formula & space group & case & observed & method & remark & result \\
\hline
gallium monoselenide & - & 2D sheet, under +2% of biaxial strain in its plane & - & HSE06 & - & ionisation energy 6.15 eV \\
Ti₃Zr & P6₃/mmc, No. 194 & - & - & r2SCAN & doubtful: it includes the strain energy of another functional's geometry & formation energy from the elements 0.04 eV/atom \\
Zn2SeTe & P3m1 & neutral Te vacancy, 36-atom cell, from the pure elements & - & PBE+D3(BJ) & doubtful: it includes the strain energy of another functional's geometry & formation enthalpy 2.61 eV \\
In2AlAsSb2 & Imm2 & (010) surface, 19.8 Å film & - & HSE06@PBE & - & conduction band minimum below the vacuum level 4.00 eV \\
Bi₂MnTe₄ & - & neutral Mn-on-Bi antisite in a sheet, 28-atom cell, from the pure elements & - & PET-OMat-S+D3(BJ) (machine-learned potential) & - & formation enthalpy 0.16 eV \\
GaAl2Sb3 & Cm & Se substituting for Sb (next to 2 Al and 2 Ga), 1 in 15 & - & PBE & - & lattice parameter a 7.607 angstrom; b-axis lattice constant 13.18 angstrom; c 4.421 angstrom; avg. dopant–NN distance (4 neighbors) 2.652 angstrom; relative variation of the volume per atom 0.184 % \\
calcium dichloride & - & slab model of the (001) surface, about 10 Å thick, with Mg for the outermost Ca & - & HSE06@PBE & - & theoretical E_gap 6.39 eV \\
BGeLiO₄ (100) surface & I-4, No. 82 & 11.4 Å film & - & RPBE & doubtful: it includes the strain energy of another functional's geometry & surface formation energy 1.42 J m⁻² \\
Bi₂GeSeTe₃ & R3m, No. 160 & 2D sheet, 1 layer & - & rev-vdW-DF2 & doubtful & conduction band minimum below the vacuum level 4.62 eV \\
AsGa₂In₃Sb₄ (11-20) surface & R3m, No. 160 & 9.0 Å film & - & PET-OMat-S (machine-learned potential) & - & surface formation energy 0.37 J m⁻² \\
PbS₂Sn & - & 2D sheet & - & HSE06@PBE & - & theoretical E_gap 1.65 eV \\
Ga₂In₄SSe₅ & Cm, No. 8 & 2D sheet, 1 layer & - & LDA & - & m_e* 0.18 m_e \\
GeNi₂Si & P2₁/m, No. 11 & - & - & PBEsol & without LO-TO splitting & highest Γ-point phonon frequency 389 cm-1 \\
AlBN₂ (11-20) surface & R3m, No. 160 & 4.3 Å film & - & HSE06@PBE & - & theoretical E_gap 2.46 eV \\
MoS₆W₂ & Cm, No. 8 & 2D sheet, 1 layer & - & HSE06@PBE & - & theoretical E_gap 2.45 eV \\
MoNb₂ReS₈ & Pmm2, No. 25 & - & - & r2SCAN+D3(BJ) & - & lattice parameter a 3.228 angstrom; b-axis lattice constant 12.18 angstrom; c 5.596 angstrom \\
In4AsP3 & P-43m & neutral As vacancy, 32-atom cell & - & PBE & doubtful & total spin magnetic moment of the cell 0.320 Bohr magnetons; maximum spin magnetic moment on a single atom 0.013 Bohr magnetons \\
HgTe & F-43m & (110) surface, 14.0 Å film & HgTe (F-43m): electron affinity = 5.5 eV & r2SCAN & - & conduction band minimum below the vacuum level 4.48 eV \\
CdCl₈Zn₃ & R-3m, No. 166 & 2D sheet, 2 layers & - & r2SCAN+D3(BJ) & - & ionisation energy 8.16 eV \\
B11 AgZr & P4/nmm, No. 129 & - & - & MACE-MPA-0 (machine-learned potential) & doubtful: it relaxed to a cell whose proportions differ from the given one's by over 8% & formation energy from the elements -0.12 eV/atom \\
Al₂GaInO₆ & Cm, No. 8 & - & - & MACE-MPA-0+D3(BJ) (machine-learned potential) & - & formation energy from the elements -2.53 eV/atom \\
Pb5S3SeTe & R3m & - & - & MACE-MPA-0 (machine-learned potential) & - & V/N 29.4 Å^3/atom \\
YSc4N5 & C2/m & (100) surface, 18.8 Å film & - & PBE & - & mean nearest-neighbour distance 2.174 angstrom; vertical distance between the film's topmost and bottommost nuclei 17.30 angstrom; minimum interatomic distance 2.016 angstrom \\
B2 AuZn & Pm-3m & - & - & PBE & - & density of electronic states g(E) within roughly 0.4 eV on either side of the Fermi level 0.241 states/eV per atom; direction-averaged Drude plasma frequency 9.305 eV; mean ρ_0 × λ over crystal directions 8.443 10⁻¹⁶ Ω m² \\